Calculated properties

With BEEF-vdW, we obtain for La6As3BiSb2 (C2/m) (remark: doubtful: it includes the strain energy of another functional's geometry) an enthalpy of mixing ΔH_mix from the P4/mmm end members La2AsBi and La2AsSb of -0.032 meV/atom.
With WC, we obtain for La6As3Bi2Sb (C2/m) (remark: doubtful: it includes the strain energy of another functional's geometry) an enthalpy of mixing ΔH_mix from the P4/mmm end members La2AsBi and La2AsSb of -0.130 meV/atom.